CdHgTe2 (Pnma, no. 62) | PET-MAD-S 1.6 (machine-learned potential) | mean atomic volume: 41.4 A^3/atom